At the r2SCAN+rVV10 level, initially clean Rh(100) after adsorption of 27.9 F atoms per nm² (surface unit cell of 1.15 nm²) (remark: a rebuilt layer, which a real surface needn't reach; from a provisional projection; its electronic state is in doubt; r2SCAN+rVV10's magnetism here may be an artefact) shows an arithmetic mean of the F-Rh ICOHP over added F atoms bonded to 2 Rh of -2.53 eV and a mean ICOBI per F–Rh bond, added F with 2 Rh neighbours of 0.34.